Calculated properties

According to r2SCAN, In₃GaN₂As₂ (Cmm2) has an average volume per atom of 20.0 Å³/atom.

At the PET-MAD-S 1.6 (machine-learned potential) level, RbPBr₆ (C2/m) (remark: doubtful: it relaxed to a cell whose proportions differ from the given one's by over 8%) shows a G_VRH of 3.83 GPa, an E_VRH of 10.24 GPa, a Poisson's ratio from the Hill-averaged bulk and shear moduli of 0.338, a vL (polycrystal) of 2.081 km s⁻¹, a vt (polycrystal) of 1.029 km s⁻¹ and an elastic Debye temperature θD of 105.9 K.

At the PBEsol level, InGa₂P₂As (I4̄m2) (pressure: 6 GPa) shows a computed band-gap energy of 1.03 eV.

According to PET-OMat-S (machine-learned potential), NbTi₃CN₃ (P3m1) has a formation energy per atom of -1.10 eV/atom.

At the r2SCAN level, InGaV₂O₈ (C2/m) (remark: doubtful) shows a CBM effective mass of 3.30 m0.

According to HSE12s, PdPtIn₂ (Fm3̄m) (lattice parameters set to PdNiIn₂ values) has a computed band-gap energy of 0.00 eV.

According to SevenNet-l3i5 (machine-learned potential), CoPt2Ni2 (I4mm) has an average volume per atom of 12.9 Å³/atom.

At the r2SCAN level, LuTaO4 (I41/a) shows a computed band-gap energy of 4.80 eV.

At the PBEsol level, Hg₃CdSe₂Te₂ (Pmm2) shows a G_VRH of 13.66 GPa, an E_VRH of 37.29 GPa, a Poisson's ratio from the Hill-averaged bulk and shear moduli of 0.365, a vL (polycrystal) of 2.941 km s⁻¹, a vt (polycrystal) of 1.355 km s⁻¹ and an elastic Debye temperature θD of 144.0 K.

According to r2SCAN+D3(BJ), ScCuSe₂ (P4̄2₁m) has a computed band-gap energy of 1.02 eV.

At the r2SCAN level, Ti₂WAl₅ (Pmm2) shows a density of states N(E) averaged over approximately EF ± 0.2 eV of 0.520 states/eV per atom.

According to PBEsol, MgAg₂GeS₄ (I4̄) has a directionally averaged hole effective mass (harmonic mean) of 0.579 m0, a G_VRH of 17.32 GPa, an E_VRH of 47.68 GPa, a C11 of 78.88 GPa, a C12 of 57.72 GPa and a C13 of 57.15 GPa.

At the SevenNet-l3i5+D3(BJ) (machine-learned potential) level, Cd₂Sn₂As₂BiSb (C2) shows a lowest zone-center optical phonon frequency (negative if imaginary) of 29.55 1/cm.

According to PBEsol, CuZnAlSe₃ (Cm) has an elastic Debye temperature θD of 286.5 K.

According to PBEsol, Sr₄Cd₄SiGe₃ (I4mm) (lattice parameters set to Ca₄Cd₄SiGe₃ values) has a lowest zone-center optical phonon frequency (negative if imaginary) of 70.90 1/cm.

At the r2SCAN level, Ba2CaWO6 (C2/m) (+2% uniaxial strain along [001]) shows a total energy per atom referenced to zero strain of 2.997 meV per atom and an applied uniaxial stress (σ > 0 for tension) of 3.214 GPa.